Compound; Symmetry; System; experiment; Functional; Remark; Result
schafarzikite-type ZnSb2O4; -; Te_Sb center; -; r²SCAN with HSE06 band edges; further charges may be stable; "zero-phonon line for hole capture in charge state -1 2.72 eV; Franck–Condon shift for hole capture at charge -1 0.99 eV; average phonon energy ⟨ħω⟩ for hole trapping at a defect of charge -1 35 meV; lower-bound Huang-Rhys factor for capture of a hole by the defect with charge -1 28.3; classical activation barrier to radiationless hole capture at a centre of charge -1 0.76 eV; emission maximum assuming radiative hole capture by a center of charge -1 1.73 eV"
Sr2BiV3O11; P-1; Mn on V's site, site 2i at 0.14 0.11 0.84; -; r²SCAN with HSE06 band edges; -; "(-/2-) CTL above the VBM 3.15 eV; (-/2-) CTL below the CBM 0.90 eV"
triclinic NaHS4; P-1, #2; -; -; r²SCAN+rVV10 shifted to the HSE06 gap; -; direct contribution to the absorption coefficient at 589 nm 11 per μm
Sb8Se3S9; P-1; -; -; r²SCAN+rVV10 and r²SCAN; -; polaron-renormalized hole effective mass 1.6 m₀
non-crystalline Ge0.08Si0.05Sb0.16Se0.71; -; -; -; a learned potential; -; MCN 2.446
orthorhombic Al4IrNiSc2; Amm2, #38; -; -; r2SCAN; -; "EFG Vzz (Ir) 4.25 ×10²¹ V/m²; Ir quadrupolar asymmetry parameter ηQ 0.39"
tetragonal LaCaP; I4/mmm, #139; -; -; r²SCAN+rVV10; -; "highest La NQR frequency 2.57 MHz; EFG Vzz (P) -0.62 ×10²¹ V/m²"
PuIrIn5; P4/mmm; 193Ir Mössbauer spectrum; -; r2SCAN; -; "quadrupole splitting ΔEQ of Ir -0.21 mm/s; EFG Vzz (Ir) -1.36 ×10²¹ V/m²; Ir quadrupolar asymmetry parameter ηQ 0.00"
amorphous Sb34Se66; -; -; -; r²SCAN+rVV10; -; "high-frequency dielectric constant ε∞ 10.0; static dielectric constant κ 23.5"
tetragonal La3Si6N11; P4bm, #100; -; -; r2SCAN; signs depend on the cell's orientation; SHG coefficient d33 -1.81 pm/V
monoclinic Bi2Se3O9; P21/c, #14; Pb_Bi center, Wyckoff 4e, fractional coordinates (0.33, 0.13, 0.69), defect formation energy minimized over allowed chemical potentials; -; r²SCAN with HSE06 band edges; -; formation energy at the VBM for charge state +1 -0.06 eV
Ba2Ni3N2; Aea2; -; -; r2SCAN; -; distance to the convex hull 18 meV/atom
Tl–InAlP2(110) interface; -; -; -; r2SCAN; -; interfacial energy per unit area (γ_int) 0.70 J/m2
cubic LiH; Fm-3m, #225; -; bulk modulus = 31.95 GPa (single crystal, 298 K, natural Li isotopes, adiabatic); SCAN; -; bulk modulus K 36 GPa
LaOsSi3; I4mm; 189Os Mössbauer spectrum; -; r2SCAN; -; "electric quadrupole interaction parameter eQV_zz for osmium -4.46 mm/s; EFG Vzz (Os) -6.26 ×10²¹ V/m²; Os quadrupolar asymmetry parameter ηQ 0.00"
trigonal MnSrF6; P-31c, #163; -; -; r²SCAN+SOC; -; "magnetic anisotropy energy density -0.069 MJ/m³; magnetocrystalline anisotropy (MCA) -0.050 meV per magnetic atom"